Computed values

Q: What does r²SCAN give for the CaO5Sr4(310) surface (I4/m, No. 87)?
A: The surface formation energy is 0.64 J m⁻².

Q: What does RPBE give for AuIn5Rh6 (Cmmm, No. 65)?
A: The RPBE-calculated oxygen adsorption energy ΔE_O* is 1.195 eV, the adsorption energy of OOH calculated with the RPBE functional is 3.72 eV and the O adsorption energy minus OOH adsorption energy (RPBE) is -2.53 eV.

Q: What does r²SCAN give for the (100) surface of Sc6In2O (Fm-3m) (remark: on the Sc4O side of (100), with the saddle 0.19 eV below the gas)?
A: The kinetic barrier to dissociative adsorption of NH3 gas with the r2SCAN meta-GGA is 0.00 eV.

Q: What does r²SCAN give for BrClSr (Pnma, No. 62)?
A: The atomic volume is 27.7 Å^3/atom.

Task: estimate the r²SCAN result for the AgBa11O16Sr4(001) surface (I4/mmm, No. 139) (remark: may be polar).
Answer: surface formation energy 0.45 J m⁻²

Task: estimate the r2SCANh result for TlAg7B24O40 (P1).
Answer: total magnetic moment per atom 0.00 μB per atom

Task: estimate the DD-r2SCANH with spin-orbit coupling result for Cu2KSe4V (Ama2, No. 40).
Answer: calculated energy gap 1.98 eV

Task: estimate the r²SCAN result for MgPd2Si (Pnma, No. 62).
Answer: total magnetic moment per atom 0.00 μB per atom